Calculated properties

Crystal  Space group  Case  Method  Remark  Result
Al6Ag(11-20) surface  #166  5.7 Å film  DFT-PBEsol  doubtful  average DOS within approximately ±0.2 eV of the Fermi level 0.512 states/eV per atom
AlWTi2  #123  -  PET-MAD-S 1.6 (machine-learned potential)  -  Hill shear modulus 59.48 GPa; E_Hill 156.3 GPa; C11 200.8 GPa; C12 118.4 GPa; C13 106.4 GPa; C33 197.6 GPa
InGa3P3Sb  P3m1  (11-20) surface, 4.0 Å film  DFT-PBEsol  -  electron affinity χ 3.82 eV
Zn4Pt4RhIr3Sc4  #215  -  OFR2  doubtful: it includes the strain energy of another functional's geometry  formation energy referenced to the F-43m phases of ScRhPtZn and ScIrPtZn -0.083 meV atom⁻¹
IrPTe(001) surface  #61  18.3 Å film  PET-MAD-S 1.6 (machine-learned potential)  -  surface energy per unit area 0.74 J/m2
Sr2NH  #164  -  DFT-PBEsol  doubtful  static dielectric constant κ 15.3
Ga7Cu5Sc  #8  point defect Zn_{Ga} (next to 4 Cu, 9 Ga and 1 Sc), 1 in 14  r2SCAN+SOC  -  average DOS within approximately ±0.4 eV of the Fermi level 0.243 states/eV per atom
SnPbTe2  -  film, in (11-20) orientation,, about 9 Å thick ({110} on the underlying cubic axes), with Se for the outermost Te  HISS  -  calculated Eg (direct) 1.289 eV